We ran r2SCAN on Ti4MoPd3 [#123] and found that its E_form is -0.45 eV per atom.